Formula	Symmetry	Method	Remark	Ions' part of the Pockels coefficient (r51) [pm/V]	Ions' part of the Pockels coefficient (r13) [pm/V]
ordered Mg0.8Cd0.2S	I-4m2, #119	r2SCAN meta-GGA	signs depend on the cell's orientation	-0.13	-0.21